First-principles data

DFT (r2SCAN) gives an unsupported 1.29-nm-thick nanosheet with (100) faces, made of NiAl [Pm-3m, No. 221] (9 atomic layers, both faces Al-terminated, with 6.1 O atoms/nm² adsorbed in an ordered layer on the top face) (remark: not checked against measurements) a surface binding energy per adsorbed O atom with respect to ½ O2 (negative if favourable, not ZPE-corrected) of -3.96 eV.

DFT-PBEsol gives an unsupported 4.98-nm-thick nanosheet with (111) faces, made of Pt [Fm-3m, No. 225] (22 atomic layers, 300 K, current along [1-21]) (remark: not checked against measurements) a width-normalised ballistic conductance for a chemical potential shift of -0.2 eV of 120 G₀/nm, a width-normalised ballistic conductance for a chemical potential shift of -0.1 eV of 123 G₀/nm, a width-normalised ballistic conductance for a chemical potential shift of +0.1 eV of 97.8 G₀/nm and a width-normalised ballistic conductance for a chemical potential shift of +0.2 eV of 81.5 G₀/nm.

r2SCAN+rVV10 gives atomic N adsorbed on a-Al2O3 with 7.2 OH nm⁻² (coverage 0.90 per nm²) (remark: one small patch, and a learned potential made the glass; the surface is metastable, as it has a lower form; at best metastable, as a reacted form is lower in r2SCAN+rVV10; a bond of the surface opens) a length of the shortest adsorbate-to-surface N-Al bond of 1.87 Å and a length of the shortest adsorbate-to-surface N-O bond of 1.34 Å.

transition-state theory on rev-vdW-DF2//r2SCAN+rVV10 gives the reaction [CH3O3S]* + HfCl4 → Cl* + [CH3O3S]HfCl3* at a full inhibitor layer of methanesulfonic acid (bound by MeSO3H → CH3SO3* + ½ H2; 5.7 per nm²), less one molecule per cell, on clean Ru(0001) surface (1.57 nm² cell, gas at 10 Pa) (remark: not checked against measurements; from a constrained structure, not a true saddle; the top may be a constrained point on the way into the layer; with estimated vibrations) an Arrhenius parameter Ea for the rate constant from the adsorbed state at 250 °C of 1.06 eV, a log10 of the rate constant from the adsorbed state in s⁻¹ at 250 °C of 2.4, a log10(k_rev/s⁻¹) at 250 °C of -2.8 and a log10(r_fwd / s⁻¹) per site at 250 °C, reverse reaction neglected of 1.5.